Simulation summary

Crystal, Space group, System, Theory, Remark, Result
amorphous In-Ga-Zn-O (In:Ga:Zn = 1:3:6), -, "Ga atom (bonded to 5 O at 1.88 to 2.10 Å), quenched structure 2, no defects", HSE06 on r²SCAN geometries, "such values missed their lab check; a learned potential made the glass; the sign means little, as η is near 1", quadrupole coupling C_Q of ⁷¹Ga -20.1 MHz
"a-InGaZnO4 (low density, 5.53 g/cc)", -, "Ga atom (bonded to 4 O at 1.84 to 1.88 Å), quenched structure 3, no defects", r2SCAN, such values missed their lab check; a learned potential made the glass, quadrupole coupling C_Q of ⁷¹Ga 12.0 MHz; field-gradient asymmetry η 0.75
niobium, Im-3m, "suspended (110)-oriented film, 1.17 nm in thickness,, at 300 K, for charge transport in the [001] direction in a slab of 5 atomic planes", RPBE on rescaled r²SCAN geometries, not checked against measurements, ballistic conductance per width (Fermi level shifted by -0.2 eV) 27.8 G₀/nm; ballistic conductance per width (Fermi level shifted by -0.1 eV) 25.8 G₀/nm; ballistic conductance per width (Fermi level shifted by +0.1 eV) 23.9 G₀/nm; ballistic conductance per width (Fermi level shifted by +0.2 eV) 22.8 G₀/nm
P_N defect in a freestanding h-BN monolayer, -, -, rev-vdW-DF2, -, most stable charge with Fermi level in mid gap 0.00 e
"SiOCH model surface of methylated a-SiO2 (2.8 Si-CH3/nm², 1.4 OH/nm²)", -, "reaction C8H18O3P* + H2 → OctPO3H2 + H* at a full inhibitor layer of octylphosphonic acid (bound by OctPO3H2 + OH* → PC8H18O3* + H2O; 0.7 per nm²), supercell area of 1.45 nm²", r²SCAN+rVV10, this method missed its lab check on layers' densities and losses; one patch of a glass that a learned potential made; the slab may have a lower form, reaction energy (from the separated reactants to the adsorbed products) 0.98 eV; reaction energy (from the separated reactants to the separated products) 1.77 eV; desorption energy of the gaseous product 0.79 eV
bare Ru(0001) slab, -, "reaction SiH2(NEt2)2 → C8H21N2Si* + H* (by C-H scission; SiH2(NEt2)2 = bis(diethylamino)silane), supercell area of 1.57 nm²", optB88-vdW//r²SCAN+rVV10, not checked against measurements; other bonds change too, reaction energy (from the separated reactants to the adsorbed products) -3.39 eV
β-silicon nitride, -, "substitutional O impurity at the N site adjacent to a substitutional C impurity at the Si site (O_{N}–C_{Si}), q = -1, 3-fold coordinated N site, host N–Si bond lengths 1.73–1.74 Å", r2SCAN, such values missed their lab check, "initial-state N 1s binding-energy shift from the perfect crystal (one atom 4.0 Å from the defect's centre, the 3rd highest in value of 3 sorts there) -0.96 eV; initial-state N 1s binding-energy shift from the perfect crystal (one atom 4.0 Å from the defect's centre, the 2nd highest in value of 3 sorts there) -0.84 eV; initial-state N 1s binding-energy shift from the perfect crystal (one atom 4.0 Å from the defect's centre, the highest in value of 3 sorts there) -0.45 eV; initial-state N 1s binding-energy shift from the perfect crystal (one atom 4.8 Å from the defect's centre) -0.91 eV"
interstitial H in amorphous In-Ga oxide (In:Ga = 1:5), -, 180-atom sample no. 5, HSE06, "a learned potential made the glass; the activation energy is too high, to judge by measurements", long-range migration barrier from the deepest site (charge +1) 1.38 eV
beta-silicon carbide, -, "H interstitial defect (H_{i}), 1E20 defects/cc, defect charge -1, free-carrier scattering off", HSE06 (partly with r²SCAN force constants) + T-matrix and Boltzmann transport, the same calculation in r2SCAN missed its lab check on dopants that give free carriers; the defect's scattering is probably a little low; may not be converged in the phonon mesh, "lattice thermal conductivity at 300 K (with only the defect's force-constant change, as if it had no mass) 346 W/(m K)"
amorphous Al2O3 surface with an OH density of 7.2 nm⁻², -, "reaction [C8H17S]* + MoCl5 → Cl* + [C8H17S]MoCl4 at a full inhibitor layer of 1-octanethiol (bound by OctSH + OH* → C8H17S* + H2O; 4.5 per nm²), less one molecule per cell,, 1.11 nm² periodic slab, gas held at 10 Pa", transition-state theory on rev-vdW-DF2//r²SCAN+rVV10, "not checked against measurements; from a constrained structure, not a true saddle; in the adsorbed product the ligand only bridges to the surface; one patch of a glass that a learned potential made; the slab has a lower form; the true top may be higher; with estimated vibrations", "log10 of the net rate per site in s⁻¹, ignoring competing reactions (250 °C) 1.7; log10 of the net rate per site in s⁻¹, ignoring competing reactions (400 °C) 0.8; log10 of the net rate per site in s⁻¹, ignoring competing reactions (550 °C) 0.2"
anatase TiO2(001) hydroxylated to 4.7 terminal OH per nm², -, "etch step *Ti + *OH + HBr(g) → *Ti-Br + H2O(g) (HBr turning OH into H2O), cell area 1.28 nm²", r²SCAN+rVV10, the saddle covers only a later part of the step, zero-point correction to the activation barrier (from the start of the path) 0.06 eV; zero-point correction to the transition-state energy (relative to the separated reactants) 0.11 eV
pristine AlN(10-10), -, "C atom (bonded to 2 C and O) of intact adsorbed acetylacetone (enol), at a coverage of 1.08/nm²", r²SCAN ΔSCF on r²SCAN+rVV10 geometries, "its lab check passed, but had no case like this; at best metastable, as a reacted form is lower", "core-level C 1s binding energy (from the vacuum level of the adsorbate-free surface, calibrated to one measured line) 290.99 eV"
reaction Ru(NH2)2(g) + e⁻ → Ru(NH2)⁻(g) + NH2(g), -, -, ωB97M-V//ωB97X-D3(BJ), not checked against measurements; a ground state's spin is unsure; spin-contaminated, thermochemical threshold energy at 0 K 2.35 eV
silicon, -, "B interstitial defect (B_{i}), charge 0, spin 1/2, about Cs symmetry, nucleus: Si with 4 Si at 2.32 to 2.38 Å, 4.58 Å from the atom with the most spin", PBEsol on HSE06 geometries, this charge is never the stable one, net spin on the atom (in its Voronoi cell) 0.033 electrons
"(111) crystal plane of beta-phase PbF2, as a surface", -, "reaction Pb* + F* + Sn(acac)2(g) → Pb(acac)* + SnF(acac)(g) at a top Pb atom (originally bonded to 7 F), cell area 1.35 nm²", HSE06-D3(BJ)//r²SCAN+rVV10, not checked against measurements, reaction energy of the ligand's uptake -0.14 eV
monoclinic HfO2, P21/c, "La on Hf's site next to interstitial H, charge -1, spin 1/2, about C1 symmetry, nucleus: O with 4 Hf at 2.09 to 2.38 Å, 2.18 Å from the atom with the most spin", r²SCAN on HSE06 geometries, this charge is never the stable one, quadrupole coupling eQVzz/h of ¹⁷O 0.93 MHz; net spin on the atom (in its Voronoi cell) 0.074 electrons